B2GP-PLYP-D3(BJ)//ωB97X-D3(BJ) run on the gas-phase dissociative ionization e⁻ + CoCl(NH2) → CoCl + NH2⁺ + 2 e⁻ (remark: not checked against measurements; an electronic state is unsure; spin-contaminated) finished: thermochemical onset at 0 K = 14.83 eV
transition-state theory on optB88-vdW//r²SCAN+rVV10 run on amorphous Al2O3 surface bearing 7.2 OH groups per nm², reaction InMe3 → InC2H6* + CH3* (InMe3 = trimethylindium), 1.11 nm² slab cell, gas phase at 10 Pa (remark: r2SCAN+rVV10 missed its lab check on sticking probabilities; includes a surface proton's move; one patch of a glass that a learned potential made; the product can fall back, so it assumes a further step that takes 1 s; the slab has a lower form) finished: log10 of the net rate per site in s⁻¹ at 150 °C, ignoring competing reactions = 0.1, log10 of the net rate per site in s⁻¹ at 250 °C, ignoring competing reactions = -2.8, log10 of the net rate per site in s⁻¹ at 350 °C, ignoring competing reactions = -4.8, log10 of the net rate per site in s⁻¹ at 450 °C, ignoring competing reactions = -6.2
ωB97M-V/SMD//B3LYP-D4 run on hydrolytic Si–N scission by liquid H2O in a Si(NH2)2F-NHSiH3 cluster representing silicon nitride, no further explicit waters, etchant at 1 mol/L, associative path (remark: this method missed its lab check; probably overstates the barrier, as another protonated group would leave first; ωB97M-V's Si-N barriers are far below those from measured etch rates) finished: gas-phase electronic term ΔE‡_gas of the Gibbs energy of activation at 25 °C = 141.7 kJ mol⁻¹, implicit solvation term in ΔG‡ (25 °C) = -15.4 kJ mol⁻¹, ZPE contribution to ΔG‡ at 25 °C = -10.1 kJ mol⁻¹, thermal enthalpy contribution to the Gibbs free energy of activation at 25 °C = -1.5 kJ mol⁻¹, −TΔS‡ at 25 °C = 1.9 kJ mol⁻¹
r2SCAN run on monoclinic gallium oxide, Ge–O complex (Ge_Ga–O_i), charge -1, on the Ga site with 4 O at 1.84 to 1.87 Å, atom: Ga with 5 O at 1.87 to 1.95 Å, 1.9 Å from the defect finished: ground-state q_Bader(Ga) = 1.95 e, change in Ga Bader charge relative to the perfect crystal = 0.04 e